crystal	symmetry	system	method	remark	result
KNa2P	Fm-3m	(110) face, 12.7 Å slab	SCAN+rVV10	-	calculated electronic band gap 0.72 eV
La2CuSn6	Amm2	(010) face, 6.7 Å slab	r2SCAN	-	work function Φ 4.00 eV
Co2PdNi2	I4/mmm	-	r2SCAN	-	cell volume per atom 11.6 Å³ per atom
FeCoGa	I4mm	(100) face, 7.1 Å slab	PBEsol	-	surface formation energy 2.40 J m-2
Mn2SCl2	C2/m	neutral sulfur-on-chlorine antisite defect, 30-atom simulation cell, with respect to the elemental phases	optB88-vdW	doubtful: it includes the strain energy of another functional's geometry	E_form 1.53 eV
Fe2Al	I4/mmm	-	MEAM (force field)	-	softest optical mode frequency at q = 0 (negative if unstable) 227.0 1/cm
CdHg4SeSTe3	Pm	-	Stillinger-Weber (force field)	-	K0 48 GPa
Nb4CrN5	I4/m	(100) surface, 10.3 Å film	PBEsol+DMFT	-	long-time d-shell moment in the paramagnet (maximum over sites) 2.739 Bohr magnetons; largest equal-time local magnetic moment of any d shell 2.980 Bohr magnetons